Calculated properties

At the DD-PBE0 on HSE06 geometries level, Al on Zr's site next to Y on Hf's site in HfZrO4 (Pc) (polar orthorhombic phase, Hf and Zr in alternate (001) planes, charge -1, spin 1/2, about C1 symmetry, nucleus: Zr with 7 O at 2.03 to 2.31 Å, 4.67 Å from the atom with the most spin) (remark: this charge is never the stable one; the isotropic part lacks core polarization) shows an axial ⁹¹Zr hyperfine coupling b (A∥ = a + 2b) of -0.85 MHz.
At the r2SCAN on HSE06 geometries level, N_O–Y_Zr in monoclinic ZrO2 (P2_1/c, monoclinic) (charge +3, spin 1/2, on the O site with 3 Zr at a mean 2.09 Å, about C1 symmetry, nucleus: Zr with 7 O at 2.02 to 2.35 Å, 3.15 Å from the atom with the most spin) (remark: the isotropic part lacks core polarization; in a test radical the isotropic part was over 25% off the all-electron value) shows an axial ⁹¹Zr hyperfine coupling b (A∥ = a + 2b) of -2.31 MHz.
According to DD-PBE0 on HSE06 geometries, La on Zr's site next to interstitial H in ZrSiO4 (I41/amd) (charge +2, spin 1, about C1 symmetry, nucleus: Zr with 8 O at 2.05 to 2.31 Å, 8.31 Å from the atom with the most spin) (remark: the defect's images may have set the spin's place; the isotropic part lacks core polarization) has an axial ⁹¹Zr hyperfine coupling b (A∥ = a + 2b) of -0.23 MHz.